Computed values

When a surface Al atom (bonded to 4 O; 2.2 Å below the adsorbate-free surface's top heavy atom) beside intact adsorbed pyridine on bare amorphous Al2O3 (coverage 0.90 per nm²) is calculated with r²SCAN on r²SCAN+rVV10 geometries (remark: one small patch, and a learned potential made the glass; a bond of the surface opens), the Bader effective charge of aluminum in the ground state is 2.47 e and the net Bader charge of the core-ionized aluminum atom, core-hole charge included is 2.94 e.
When a surface Al atom (bonded to 3 N, and to N of the adsorbate; 0.1 Å above the adsorbate-free surface's top heavy atom; one of 3 alike) beside reacted W(NtBu)2(NMe2)2 (split into C10H24N3W (on Al and N) and C2H6N (on Al)) on pristine AlN (101̄0) facet (θ = 0.59 nm⁻²) is calculated with r²SCAN on r²SCAN+rVV10 geometries (remark: other products may be lower), the Bader effective charge of aluminum in the ground state is 2.39 e, the net Bader charge of the core-ionized aluminum atom, core-hole charge included is 2.66 e and the full span of initial-state Al 2p3/2 XPS shifts within the set of like atoms (highest − lowest) is 0.39 eV.